Simulation summary

At the rev-vdW-DF2 level, MnSe2 [R-3m] (on the lattice of MnS2) shows a mean distance to the nearest neighbour of 2.400 Å and a mean distance from the Se site to its 3 nearest neighbours of 2.402 Å.
At the r2SCAN meta-GGA level, Ruddlesden-Popper Sr2SnO4 [I4/mmm] (-2% uniaxial strain along [110]) shows an energy relative to the unstrained cell of 3.332 meV/atom and a uniaxial stress, positive in tension of -3.421 GPa.
According to DFT (PBEsol), GeS2 (germanium disulfide) [No. 122] (+2% biaxial strain in the (100) plane) (remark: doubtful) has a hole mass (harmonic mean over directions) of 0.592 m_e.
According to DFT-LDA, ZrCo3Ge2Si2 [No. 6] has a density of states within about 0.2 eV of the Fermi level of 0.692 states/eV per atom.
At the DD-PBE0 level, C4Br6 [No. 12] shows a computed band gap of 6.03 eV.
According to SG4, RbInBiH [P3m1] has an elastic constant C44 of 11.51 GPa, a Poisson's ratio (Hill average) of 0.258, a longitudinal speed of sound in a polycrystal of 2.453 km/s, a transverse speed of sound in a polycrystal of 1.401 km/s and an elastic Debye temperature of 148.7 K.
According to r2SCAN meta-GGA, MgMo5Se8 [F-43m] (remark: doubtful) has a hole mass (harmonic mean over directions) of 1.298 m_e.
At the r2SCAN meta-GGA level, Si2GeC3 [No. 8] (-1.6% biaxial strain in the (100) plane) shows a volume of 10.5 Å³/atom.